According to HSE06 on r2SCAN geometries, a Ga atom (neighbours O at 1.85, 1.89, 1.93 and 1.97 Å; nearest metal Ga at 2.87 Å; 2.0 Å from the defect) at an O vacancy (charge +1; the missing O was bonded to 3 Ga; nearest metals Ga at 1.7 Å, Ga at 2.0 Å, Ga at 2.3 Å, Ga at 3.1 Å and Ga at 3.6 Å) in glassy Ga2O3 (remark: a learned potential made the glass; this form is never the stable one in HSE06) has a local s spin magnetization inside the PAW sphere of 0.013 electrons, a p-orbital spin population in the atom's PAW sphere of 0.017 electrons and a d-projected spin population within the atomic PAW sphere of 0.011 electrons. According to PBEsol on r2SCAN geometries, the coherent twin boundary on (111) in cubic intermetallic Cu3Au (Pm-3m, no. 221) (under 2% compressive biaxial strain in the plane) (remark: not checked against measurements) has a fault energy per unit area of 21.6 mJ/m². According to r2SCAN with semicore states, an In atom (bonded to 5 O at 2.09 to 2.43 Å) in amorphous InGaZnO4 with a low mass density of 5.53 g cm⁻³ (defect-free, quenched sample 1) (remark: such values missed their lab check, which had only other elements; a learned potential made the glass) has a ¹¹⁵In quadrupole coupling C_Q (eQV_zz/h) of -199 MHz. At the HSE06 level, interstitial hydrogen near the interface between amorphous Al2O3 and the underlying amorphous InGaZnO4 (5.2 Å into the amorphous Al2O3 from interface 2, bonded to 1 O at charge +1, bonded to 1 Al at charge -1) (remark: one site in one model) shows a net spin polarization N↑ − N↓ in charge state +1 of 0.00 μ_B, a nearest-neighbour distance of the H atom (H–O), q = +1 of 0.967 Å and a q_IAO(H), charge state +1 of 0.42 e.